DFT results

Ga11S16 (space group P-4m2) by r2SCAN meta-GGA -> ΔR between polarizations at 633 nm 0 points, mean interband contribution to Im ε between 800 and 2500 nm 0.5, average C_abs/V of a small sphere in water (λ = 700–1350 nm) 1.51 μm² per μm³, average C_abs/V of a small sphere in water (λ = 400–700 nm) 1.2 μm² per μm³
YB12 (space group Fm-3m) by r2SCAN meta-GGA -> ΔR between polarizations at 633 nm 0 points
MoTaSe4 (space group P-6m2) by r2SCAN meta-GGA -> ΔR between polarizations at 633 nm 8 points
Sc5AsSe5 (space group C2/m) by r2SCAN meta-GGA -> ΔR between polarizations at 633 nm 2 points, color coordinate difference a* − b* 8.6
Sc4LiO5 (space group I4/m) by r2SCAN+rVV10 -> ΔR between polarizations at 633 nm 17 points
WTaSe4 (space group P-6m2) by r2SCAN meta-GGA -> ΔR between polarizations at 633 nm 6 points
Sc2LaS4 (space group Cmcm) by r2SCAN meta-GGA -> ΔR between polarizations at 633 nm 8 points, mean interband contribution to Im ε between 800 and 2500 nm 7.9, average C_abs/V of a small sphere in water (λ = 700–1350 nm) 14.2 μm² per μm³, average C_abs/V of a small sphere in water (λ = 400–700 nm) 2.0 μm² per μm³
Hf2ScN3 (space group C2/m) by r2SCAN+rVV10 -> ΔR between polarizations at 633 nm 1 points
K2SnSb (space group Pbcm), wavelength: 633, thickness: 10 by r2SCAN meta-GGA -> ΔR between polarizations at 633 nm 5 points
Ga11Se16 (space group P-4m2) by r2SCAN meta-GGA -> ΔR between polarizations at 633 nm 0 points, mean interband contribution to Im ε between 800 and 2500 nm 0.7, average C_abs/V of a small sphere in water (λ = 700–1350 nm) 1.07 μm² per μm³, average C_abs/V of a small sphere in water (λ = 400–700 nm) 3.9 μm² per μm³
AlB2-type YB2 by r2SCAN meta-GGA -> ΔR between polarizations at 633 nm 8 points
MgCuSn (space group F-43m), wavelength: 633, thickness: 10 by DFT (PBEsol) -> ΔR between polarizations at 633 nm 0 points, average C_abs/V of a small sphere in water (λ = 400–700 nm) 9.8 μm² per μm³, average C_abs/V of a small sphere in water (λ = 700–1350 nm) 11.4 μm² per μm³, mean interband contribution to Im ε between 800 and 2500 nm 13.4
full-Heusler SnFeCo2 by r2SCAN meta-GGA -> ΔR between polarizations at 633 nm 0 points, mean interband contribution to Im ε between 800 and 2500 nm 6.6, average C_abs/V of a small sphere in water (λ = 700–1350 nm) 6.52 μm² per μm³, average C_abs/V of a small sphere in water (λ = 400–700 nm) 17.6 μm² per μm³
BiNd2O2 (space group I4/mmm) by r2SCAN meta-GGA -> ΔR between polarizations at 633 nm 50 points, mean interband contribution to Im ε between 800 and 2500 nm 1.1, average C_abs/V of a small sphere in water (λ = 700–1350 nm) 15.0 μm² per μm³, average C_abs/V of a small sphere in water (λ = 400–700 nm) 17.4 μm² per μm³
HfScN2 (space group I41/amd) by r2SCAN meta-GGA -> ΔR between polarizations at 633 nm 4 points, color coordinate difference a* − b* -106.4
Hf2MgN3 (space group Pnma) by r2SCAN meta-GGA -> ΔR between polarizations at 633 nm 57 points
Ti4MgN5 (space group I4/m), wavelength: 633, thickness: 10 by r2SCAN meta-GGA -> ΔR between polarizations at 633 nm 16 points
orthorhombic perovskite IrCaO3 by r2SCAN meta-GGA -> ΔR between polarizations at 633 nm 1 points, mean interband contribution to Im ε between 800 and 2500 nm 6.9, average C_abs/V of a small sphere in water (λ = 700–1350 nm) 11.9 μm² per μm³, average C_abs/V of a small sphere in water (λ = 400–700 nm) 10.5 μm² per μm³
Zr4YN6 (space group Cmcm) by r2SCAN meta-GGA -> ΔR between polarizations at 633 nm 13 points, mean interband contribution to Im ε between 800 and 2500 nm 8.8, average C_abs/V of a small sphere in water (λ = 700–1350 nm) 14.8 μm² per μm³, average C_abs/V of a small sphere in water (λ = 400–700 nm) 2.9 μm² per μm³
Li2Cs2As (space group P-3m1) by r2SCAN meta-GGA -> ΔR between polarizations at 633 nm 7 points
Rb4Cs2O (space group I4/mmm) by r2SCAN meta-GGA -> ΔR between polarizations at 633 nm 22 points, mean interband contribution to Im ε between 800 and 2500 nm 7.0, average C_abs/V of a small sphere in water (λ = 700–1350 nm) 48.2 μm² per μm³, average C_abs/V of a small sphere in water (λ = 400–700 nm) 17.3 μm² per μm³
NaBaNb2O6 (space group P4/mmm) by r2SCAN meta-GGA -> ΔR between polarizations at 633 nm 0 points, color coordinate difference a* − b* 24.3
YB2C2 (space group P4/mbm) by r2SCAN meta-GGA -> ΔR between polarizations at 633 nm 27 points
ScNb2O6 (space group P21/c) by r2SCAN meta-GGA -> ΔR between polarizations at 633 nm 8 points, color coordinate difference a* − b* 5.5
high-temperature V3O5 (space group C2/c) by r2SCAN meta-GGA -> ΔR between polarizations at 633 nm 18 points, mean interband contribution to Im ε between 800 and 2500 nm 15.4, average C_abs/V of a small sphere in water (λ = 700–1350 nm) 17.4 μm² per μm³, average C_abs/V of a small sphere in water (λ = 400–700 nm) 12.0 μm² per μm³
Sr3Al2Ge2 (space group Immm) by r2SCAN meta-GGA -> ΔR between polarizations at 633 nm 10 points, mean interband contribution to Im ε between 800 and 2500 nm 7.3, average C_abs/V of a small sphere in water (λ = 700–1350 nm) 3.8 μm² per μm³, average C_abs/V of a small sphere in water (λ = 400–700 nm) 12.0 μm² per μm³
Sc5S6 (space group C2/m), wavelength: 633, thickness: 10 by DFT (PBEsol) -> ΔR between polarizations at 633 nm 2 points, average C_abs/V of a small sphere in water (λ = 400–700 nm) 10.2 μm² per μm³, average C_abs/V of a small sphere in water (λ = 700–1350 nm) 26.8 μm² per μm³, mean interband contribution to Im ε between 800 and 2500 nm 9.5
Sr4V3O10 (space group I4/mmm) by r2SCAN meta-GGA -> ΔR between polarizations at 633 nm 3 points, color coordinate difference a* − b* 13.8
ZrY2N3 (space group P-3m1) by r2SCAN meta-GGA -> ΔR between polarizations at 633 nm 34 points, mean interband contribution to Im ε between 800 and 2500 nm 12.5, average C_abs/V of a small sphere in water (λ = 700–1350 nm) 28.8 μm² per μm³, average C_abs/V of a small sphere in water (λ = 400–700 nm) 13.6 μm² per μm³
Sc3GeTe2 (space group Fddd) by r2SCAN meta-GGA -> ΔR between polarizations at 633 nm 1 points, mean interband contribution to Im ε between 800 and 2500 nm 5.2, average C_abs/V of a small sphere in water (λ = 700–1350 nm) 4.8 μm² per μm³, average C_abs/V of a small sphere in water (λ = 400–700 nm) 13.7 μm² per μm³
Ba4KO5 (space group Immm) by r2SCAN+rVV10 -> ΔR between polarizations at 633 nm 60 points
WNbSe4 (space group P-6m2) by r2SCAN meta-GGA -> ΔR between polarizations at 633 nm 7 points